| compound | space group | system | theory | remark | result |
|---|---|---|---|---|---|
| freestanding (111) film of cubic-phase CeO2 (fluorite, space group Fm-3m) with a thickness of 5 cation layers | - | HF uptake: 5 per 51 Å² per face | r2SCAN+rVV10 | not checked against measurements; some molecules are loosely bound and turn easily; sensitive to the arrangement of H | absolute difference in E_vac between the top and bottom surfaces 0.00 eV; IE shift vs. bare film (from bulk Ev, avg. of both faces) 1.37 eV |
| α-cristobalite SiO2(101) with 4.9 Cl per nm² | - | C atom (in CH3AlCl; bonded to 3 H and Al) of reacted AlMe2Cl (split into CH3AlCl2 (with Cl from the slab, on Cl) and CH3 (on Si)), coverage 0.61 per nm² | r2SCAN ΔSCF on r2SCAN+rVV10 geometries | not checked against measurements; other products may be lower | ΔBE(C 1s) vs. C bonded to 3 H and Al in AlMe2Cl(g) -0.80 eV; ΔEi of the C 1s level w.r.t. C bonded to 3 H and Al in gaseous AlMe2Cl -0.03 eV; screening contribution to the C 1s CLS relative to gas-phase DMACl (C bonded to 3 H and Al) -0.77 eV |
| α-PbO2 phase of TiO2 with 1 Gd substituting for Ti and 1 F for O per 16-formula-unit cell | - | minimum-energy configuration among those examined, symmetry P1, at zero applied stress | HSE06 on r2SCAN+rVV10 geometries | not checked against measurements; the α-PbO2-type cell is partly reconstructed; the α-PbO2-type cell's phonons weren't tested; 4f levels left out | calculated bandgap energy 4.3 eV |
| hafnon (HfSiO4) | - | silicon antisite on the hafnium site (Si_Hf), spin magnetic moments of 0 and 1 μB in charge states 0 and -1, respectively | DFT (r2SCAN) | from an extrapolated curve; such values missed their lab check | Franck–Condon relaxation energy in charge state -1 after a vertical transition from charge state 0 2.13 eV; Huang–Rhys S of the final charge state -1 after a vertical transition at the geometry of charge state 0 83 |
| oxygen interstitial (O_i) in amorphous In-Zn oxide with In:Zn = 2:1 | - | at a site where it rests at charge 0 as a peroxide ion, with O bonded to In at 2.26 Å, In at 2.31 Å, In at 2.34 Å, and O bonded to In at 2.22 Å, In at 2.33 Å, Zn at 2.47 Å, Fermi level at the conduction band minimum, against ½O2 | DFT (r2SCAN) | a learned potential made the glass; not checked against measurements, and a related check on crystals missed; a single hole may be bound too weakly; one site in one model; includes a lasting rearrangement of the glass | energy required to form the defect in charge state -1 -0.08 eV |
| monoclinic ZrO2 | P21/c | Si on Zr's site next to Sr on Zr's site, charge -1, spin 1/2, about C1 symmetry, nucleus: Zr with 7 O at 2.07 to 2.28 Å, 2.17 Å from the atom with the most spin | PBEsol on HSE06 geometries | this charge is never the stable one; the sign means little, as η is near 1 | e²qQ/h (⁹¹Zr) 10.1 MHz |
| 2H-AlN | - | potassium-on-aluminum substitution (K_Al), spin magnetic moments of 0 and 1 μB in charge states 0 and -1, respectively | HISS | the spin is unsure; may be a broken-symmetry spin state | ΔQ in the one-dimensional configuration coordinate diagram (0/-1) 1.85 amu^½ Å; maximum displacement of any atom between the q = 0 and q = -1 geometries 0.19 Å |
| hexagonal GaN | - | vacancy-manganese pair (V_N–Mn_Ga), charge -1, spin 2, about C1 symmetry, nucleus: N with 4 Ga at 1.92 to 1.97 Å, 3.59 Å from the atom with the most spin, mean of 2 alike | hybrid DFT (HSE06) | may be spin-contaminated | a_iso(¹⁴N) -5.57 MHz; ¹⁴N anisotropic hyperfine constant b (A∥ = a + 2b) -0.38 MHz; ¹⁴N nuclear quadrupole coupling constant -0.21 MHz; asymmetry parameter of the electric-field-gradient (EFG) tensor 0.76; atomic spin population (Voronoi partitioning) -0.042 electrons; s-projected spin magnetization within the atom's PAW sphere -0.007 electrons |
| monoclinic HfO2 | - | fluorine-niobium pair (F_i–Nb_Hf), charge +1, spin 1/2, about C1 symmetry, nucleus: Hf with 7 O at 2.06 to 2.22 Å, 2.18 Å from the atom with the most spin | r2SCAN on HSE06 geometries | - | atomic spin population (Voronoi partitioning) -0.014 electrons |
| amorphous gallium zinc oxide with an atomic Ga:Zn ratio of 2:1 | - | 13 O atoms (those within 4 Å of the defect) at an O vacancy holding one H (charge -1; as H on metal; the missing O was bonded to 2 Ga and 1 Zn; nearest metals Ga at 1.7 Å, Zn at 2.0 Å, Ga at 2.5 Å, Zn at 3.0 Å and Ga at 3.1 Å) | DFT (r2SCAN) | not checked against measurements; a learned potential made the glass; metals trap two of the electrons; without the cell's charged background, about 0.2 eV higher per unit of positive charge | initial-state ⟨EB(defect) − EB(no defect)⟩ for the O 1s level of the same atoms -0.12 eV |
| Ni_6 adsorbed on pristine rutile TiO2(110) | - | minimum-energy configuration found, non-reacted with the surface | DFT-PBEsol | the same calculation in r2SCAN+rVV10 missed its lab check; depends on the slab's thickness | energy gain per atom on clustering of isolated adatoms (positive if clustering is favourable) 0.75 eV; E_form per atom (vs. bulk metal) 1.53 eV; Eb = (E_slab + n E_atom − E_cluster/slab)/n 3.93 eV; energy to split into supported clusters of 4 and 2 atoms 2.12 eV; energy to split into supported clusters of 3 and 3 atoms 2.49 eV |
| fourth transition state in the aqueous oxidation of the Si-H bond of SiH(NH2)2-H (a cluster model of hydrogen-rich nitride or polysilazane) by H2O2 | - | 3 further explicit waters, etchant at 1 mol/L, multistep oxidation; at this point: 3 H transfers | B3LYP-D4/C-PCM | - | silicon–hydrogen separation along the bond to the leaving group 1.492 Å; imaginary frequency (absolute value) 709 1/cm |